SrCaSn2Te2S2 (P2/m) was studied in optB86b-vdW (remark: doubtful: the cell and its end members may not have kept one structure), where its mixing enthalpy with respect to P2/m SrCaSn2Te4 and P2/m SrCaSn2S4 equals 113.5 meV/atom.